Computed values

[RPBE//rev-vdW-DF2] H-transfer step from adsorbed CH3CH(CH3)OH to the Ru(0001) surface, CH3CH(CH3)OH* → CH3CH(CH3)O* + H*: activation barrier from the adsorbed reactant = 0.87 eV, energy of the transition state relative to the gas-phase reactant = 0.84 eV
[rev-vdW-DF2] surface reaction CH3C(CH3)NCCH_ads → CH3C(CH2)NCCH_ads + H_ads on CoSi(100), Co/Si termination (remark: this method missed its lab check): activation barrier from the adsorbed reactant = 0.41 eV, energy of the transition state relative to the gas-phase reactant = -2.23 eV